Within r2SCAN, AlB2-type ScB2 (space group P6/mmm) is found to have a density of states within about 0.4 eV of the Fermi energy of 0.274 states/eV per atom.

TaTi9Rh6 (space group P4/mmm) (middle pair) was studied in HSE06, where its density of states within about 0.4 eV of the Fermi energy equals 0.600 states/eV per atom.

TaNbW2 (space group Pmmm) was studied in WC, where its density of states within about 0.4 eV of the Fermi energy equals 0.748 states/eV per atom.

The neutral Rh_{Au} defect in SrRhAuGa2 (space group P4/nmm) (30-atom cell) was studied in r2SCAN, where its density of states within about 0.4 eV of the Fermi energy equals 0.387 states/eV per atom.

Within HSE06, the neutral V_{In} defect in Ir6InAl (space group P4/mmm) (32-atom cell) is found to have a density of states within about 0.4 eV of the Fermi energy of 0.715 states/eV per atom.

In2Ga2SeTe3 (space group Cm) was studied in r2SCAN, where its density of states within about 0.4 eV of the Fermi energy equals 0.379 states/eV per atom.

Hf2MoPtSi2 (space group Pmc21) was studied in r²SCAN+SOC, where its density of states within about 0.4 eV of the Fermi energy equals 0.616 states/eV per atom.

Within LDA, the neutral S_{C} defect in V2CS2 (space group P-3m1) (35-atom cell) is found to have a density of states within about 0.4 eV of the Fermi energy of 0.465 states/eV per atom.

Within r²SCAN+rVV10, the Co_{Au} defect in Pd3Au2In2 (space group R-3m) (1 in 8) is found to have a density of states within about 0.4 eV of the Fermi energy of 0.344 states/eV per atom, a spin polarization near the Fermi level of -4.76 %, a cell spin magnetic moment of 2.067 μB and a largest local spin magnetic moment μ_spin of 2.056 μB.

Within optB86b-vdW, U4B3C5 (space group Pmm2) is found to have a density of states within about 0.4 eV of the Fermi energy of 1.188 states/eV per atom.

Within TPSS, YbNi2Sn (space group Pm-3m) is found to have a density of states within about 0.4 eV of the Fermi energy of 0.627 states/eV per atom.

Within r2SCAN, La2Pd4AuSb3 (space group C222) is found to have a density of states within about 0.4 eV of the Fermi energy of 0.416 states/eV per atom.

The Mo_{W} defect in Nb3WC4 (space group R-3m) (1 in 4) was studied in BEEF-vdW, where its density of states within about 0.4 eV of the Fermi energy equals 0.399 states/eV per atom.

Within PBEsol, the neutral V_{Cu} defect (site 3 of 3) in RuCu3Al8 (space group C222) (36-atom cell) is found to have a density of states within about 0.4 eV of the Fermi energy of 0.423 states/eV per atom.

Sc4Ti4SiGe3 (space group I4mm) was studied in PBEsol, where its density of states within about 0.4 eV of the Fermi energy equals 0.900 states/eV per atom and its E_mix (ref. ScTiSi and ScTiGe, both P4/nmm) equals -0.132 meV atom⁻¹.

The Zn_{Pd} defect (site 2 of 2) in Ti3Pd4Ag (space group Pmma) (1 in 16) was studied in PBEsol, where its density of states within about 0.4 eV of the Fermi energy equals 0.878 states/eV per atom, its spin polarization near the Fermi level equals 4.14 %, its cell spin magnetic moment equals 2.814 μB and its largest local spin magnetic moment μ_spin equals 0.341 μB.

Within SCAN, V2WGe6 (space group C222) is found to have a density of states within about 0.4 eV of the Fermi energy of 0.451 states/eV per atom.

Within r2SCAN, Pt13Ni3 (space group Amm2) is found to have a density of states within about 0.4 eV of the Fermi energy of 1.122 states/eV per atom, a spin polarization near the Fermi level of -29.88 % and a largest local spin magnetic moment μ_spin of 1.150 μB.

Within PBEsol, Ba2Zn4Ga3Ge (space group C222) is found to have a density of states within about 0.4 eV of the Fermi energy of 0.454 states/eV per atom.

Fe substituting for Co (site 1 of 3) in Co7B3 (space group P63mc) (1 in 28) was studied in HSE06 (remark: doubtful: the cells may be in different spin or electronic states, so their differences needn't come from the stated change), where its density of states within about 0.4 eV of the Fermi energy equals 0.190 states/eV per atom, its spin polarization near the Fermi level equals -8.05 %, its cell spin magnetic moment equals 43.74 μB and its largest local spin magnetic moment μ_spin equals 2.789 μB.

Fe substituting for Co (site 3 of 3) in Co3Ni5Cu2 (space group P3m1) (16.7% Fe) was studied in OFR2, where its density of states within about 0.4 eV of the Fermi energy equals 1.025 states/eV per atom, its spin polarization near the Fermi level equals -66.84 %, its cell spin magnetic moment equals 18.08 μB and its largest local spin magnetic moment μ_spin equals 2.543 μB.

Within r²SCAN+rVV10, the neutral V_{Mn} defect (site 1 of 2) in Mn2CrGeS6 (space group R3) (30-atom cell) is found to have a density of states within about 0.4 eV of the Fermi energy of 0.284 states/eV per atom, a spin polarization near the Fermi level of 25.70 %, a cell spin magnetic moment of 26.91 μB and a largest local spin magnetic moment μ_spin of 4.021 μB.

Within PBEsol, Br substituting for Te (site 3 of 6) in BiSb3Te6 (space group C2) (1 in 18) (remark: doubtful: the cells may differ in a second way, such as a distortion that only some of them made, so their differences needn't come from the stated change) is found to have a density of states within about 0.4 eV of the Fermi energy of 0.540 states/eV per atom.

The Fe_{Al} defect in γ-TiAl (6.25% Fe) was studied in HSE06 (remark: doubtful: the cells may be in different spin or electronic states, so their differences needn't come from the stated change), where its density of states within about 0.4 eV of the Fermi energy equals 0.571 states/eV per atom.